a-InGaZnO₄, Zn atom (bonded to 3 O and 1 H; to 4 O without the defect; 1.77 Å from the defect) at interstitial H (charge -1; as H on metal; nearest metals Ga at 1.6 Å, Zn at 1.8 Å, Zn at 2.9 Å, Zn at 3.2 Å and Zn at 3.3 Å) / DFT (r2SCAN) (remark: not checked against measurements; a learned potential made the glass; the structure isn't a minimum in HSE06; usually not the lowest form at this charge; without the cell's charged background, about 0.2 eV higher per unit of positive charge; with the core hole its sign may differ) / initial-state ΔBE(Zn 1s) vs. the Zn mean in the defect-free film: 0.56 eV / initial-state Zn 1s core-level binding energy shift relative to the same atom in the defect-free structure: 0.22 eV